| Crystal | Space group | System | Method | Remark | Result |
|---|---|---|---|---|---|
| monoclinic O2Zr | No. 14 | Y on the Zr site complexed with Y on the Zr site, charge -1, spin 1/2, about C1 symmetry, nucleus: O with 1 Zr at 2.12 Å and 2 Y at 2.27 to 2.34 Å, with the most spin | r²SCAN on HSE06 geometries | this charge is never the stable one | oxygen-17 quadrupole coupling constant (QCC) -13.4 MHz; integrated spin magnetization in the atom's Voronoi volume 0.733 electrons |
| hydroxylated rutile SnO2(110), with 4.7 terminal OH and 4.7 bridging OH per nm² | - | ordered monolayer of the silanetriol C10H7F17O3Si (O-H* + R-Si(OH)3 → O-Si(OH)2R* + H2O, R = 1H,1H,2H,2H-perfluorodecyl), areal density 2.33 nm⁻², 1-molecule supercell | rev-vdW-DF2 | not checked against measurements; sensitive to the slab's thickness; the silanes aren't cross-linked | SAM formation energy per molecule vs the unfunctionalized surface and gas-phase precursor (negative if exothermic) -1.12 eV; reaction energy per unit area relative to the uncoated surface and gas-phase molecules (negative = favorable) -2.6 eV/nm² |
| (101) surface of α-cristobalite SiO2 with a single-silanol density of 4.9 nm⁻² | - | surface O atom (bonded to H and Si, and to Hf of the adsorbate; level with the adsorbate-free surface's top heavy atom) beside the adsorbed product of the step O-Hf(NEtMe)3* + AcOH → O-Hf(NEtMe)2(OAc)* + HNEtMe (earlier: Hf(NEtMe)4 binds at O-H and loses NEtMe as HNEtMe), adsorbate coverage of 0.61 per nm² | PBEsol ΔSCF on r²SCAN+rVV10 geometries | its lab check passed, but had no case like this; the product may have lower forms | O 1s core ionization energy (relative to the vacuum level of the surface with no adsorbate, calibrated using one experimental peak) 538.73 eV; O 1s BE shift from the substrate signal 0.78 eV |
| outward diffusion of F at the Ni/Si-terminated NiSi(010) surface | - | axes b < a < c, 1.7 F atoms/nm², from its most stable site up to 2.15 Å deep to that on the surface | r²SCAN+rVV10 on rescaled rev-vdW-DF2 geometries | not checked against measurements; metastable, as a structure with a displaced host atom lies lower; the saddle leads to a state with a displaced host atom; not the effective barrier, as the route passes a lower minimum that would trap the atom | ETS − EIS without zero-point energy 0.03 eV |
| amorphous 2:3:1 indium-gallium-zinc oxide | - | O atom (bonded to 1 In and 2 Zn at 1.92 to 2.06 Å), pristine, quenched model 6 | HSE06 on r²SCAN geometries | such values missed their lab check; a learned potential made the glass | oxygen-17 quadrupolar coupling C_Q 3.98 MHz |
| CSi | No. 186 | Mg substituting for Si at an a-type threading edge dislocation (TED), 4H stacking, [0001] line with b = 1/3⟨11-20⟩, glide on (1-100), lowest-energy reconstruction found for the core, single defect per 10.1 Å length of dislocation | HSE06 on r²SCAN geometries | the same calculation in r2SCAN missed its lab check in Si; may not be converged with the cell's size; a better reconstructed core would probably bind less | defect–dislocation binding energy at midgap EF, q = 0 at the core and q = -2 in the bulk, positive for attraction 3.50 eV; defect–dislocation binding energy for q = +1, positive for attraction 5.54 eV; defect–dislocation binding energy for q = 0, positive for attraction 4.82 eV; defect–dislocation binding energy for q = -1, positive for attraction 3.56 eV; defect–dislocation binding energy for q = -2, positive for attraction 2.98 eV |
| CHCHCCHO* + O* → CHCHCCO* + OH* step on the (100) surface of Ir | - | - | r²SCAN+rVV10//rev-vdW-DF2 | not checked against measurements | reaction energy relative to isolated adsorbed species, without coadsorbate interactions 0.15 eV |
| aminated monoclinic HfO2(001), with 3.8 bridging NH2 and 3.8 bridging OH per nm² | - | reaction N-H* + SiH3(NiPr2) → N-SiH3* + HNiPr2 (first ligand exchange), 1.06 nm² cell | RPBE//r²SCAN+rVV10 | r2SCAN+rVV10 missed its lab check on barriers; the path ends above the lowest product, and the step's own rise may be far lower | overall energy barrier including desorption (largest rise from any state to a subsequent one) 1.90 eV |
| zinc-blende AlAs | F-43m | O on As's site next to a vacancy of Al, in its lowest form at each charge | HSE06 hybrid DFT | the spin is unsure; it may have changed its form; not checked against measurements | ε(0/-1) − E_VBM at -2% (001) biaxial strain, lowest-energy orientation 0.560 eV |
| β-Si3N4(0001) with 6.0 F and 6.0 NH per nm² | - | etch step (*N)SiF3 + Cl(g) → *N• + SiClF3(g) (Cl• breaking the last Si-N back bond, from the Si side; once the site has reacted with 2 HF), 1.50 nm² cell | RPBE//r²SCAN+rVV10 | r2SCAN+rVV10 missed its lab check on barriers; semilocal DFT tends to lower or remove radicals' barriers; without the halogen atom's spin-orbit coupling | TS energy relative to separated reactants 0.11 eV |
| hydroxylated (001) face of anatase-phase TiO2 bearing 4.7 terminal OH groups per square nanometer | - | Si atom (in ClH2Si; bonded to 2 H and Cl, and to O of the surface) of the adsorbed product of the step O-H* + SiH2Cl2 → O-SiH2Cl* + HCl, adsorbate coverage of 0.78 per nm² | r²SCAN ΔSCF on r²SCAN+rVV10 geometries | not checked against measurements; the real surface's full reconstruction is left out; the product may have lower forms | Si 2p3/2 CLS (reference: Si bonded to 2 H and 2 Cl in SiH2Cl2 gas) -1.53 eV; initial-state contribution to the Si 2p3/2 core-level shift relative to Si bonded to 2 H and 2 Cl in gas-phase SiH2Cl2 -0.42 eV; final-state contribution to the Si 2p3/2 core-level shift relative to Si bonded to 2 H and 2 Cl in gas-phase SiH2Cl2 -1.11 eV |
| H interstitial in amorphous Ga-Zn-O (Ga:Zn = 1:5) | - | - | HSE06 hybrid DFT | a learned potential made the glass; not checked against measurements; the RPA puts such levels lower in energy | between-sample standard deviation of the +1/-1 thermodynamic transition level, with each charge state at its energetically most favorable site and the -1 state restricted to the hydride 0.14 eV |